Calculated properties

compound & symmetry & theory & avg. Bader vol. (Ba) [Å3] & avg. Bader vol. (Ni) [Å3] & avg. Bader vol. (Au) [Å3] & avg. Bader vol. (As) [Å3] \\
\hline
AuNiBa$_{2}$As$_{2}$ & P-6m2, hexagonal & r2SCAN+rVV10 & 26.5 & 19.2 & 26.7 & 27.2 \\